Calculated properties

Compound & Symmetry & Theory & Remark & Mixing enthalpy with respect to Fm-3m PbSe and Fm-3m CdSe [meV atom⁻¹] \\
\hline
CdPb3Se4 & Pm-3m, #221 & GGA-PBE & doubtful: the cell and its end members may not have kept one structure & 34.48 \\